Computed values

crystal  symmetry  case  experimental value  theory  remark  work function Φ [eV]
NbSSe  P-3m1, no. 164  ultrathin sheet, 2 ML  -  optB88-vdW  -  5.85
TaNbAsP  Imm2  (100) surface, 10.1 Å film  -  RPBE  -  4.22
HfNbN2 (001)  Pmmn, no. 59  t_film = 10.5 Å  -  PBEsol  -  3.71
pyrite-type IrO2 (110)  -  t_film = 6.9 Å  -  r2SCAN  -  5.32
CrB4  Immm  (110) surface, 4.9 Å film  -  PBEsol  doubtful  5.27
Ta2W2Mo (010)  Fmm2, no. 42  t_film = 6.8 Å  -  r2SCAN  -  4.87
SnGeH  -  ultrathin sheet, H → Br in the outermost H layer  -  r2SCAN+rVV10  -  5.97
TiPdGe (10-10)  P-62m, no. 189  t_film = 13.2 Å  -  PBEsol  -  4.41
LiGe (110)  I4_1/a, no. 88  t_film = 3.5 Å  -  PBE  -  3.50
Hf3CN2 (10-10)  P6_322, no. 182  t_film = 9.4 Å  -  r2SCAN  -  3.91
Ag (111)  -  t_film = 7.2 Å  work function = 4.5 eV (single crystal, (111) face, 298 K, UPS secondary electron cutoff)  revPBE  -  4.25
φ-AgIn2 (101)  -  t_film = 8.7 Å  -  revPBE  -  3.82